{"compound": "La2Zn2AsP", "space_group": "C2/m", "method": "DFT (LDA)", "remark": "doubtful: it includes the strain energy of another functional's geometry", "energy of mixing from LaZnAs and LaZnP in the P63/mmc structure [meV/atom]": 3.276}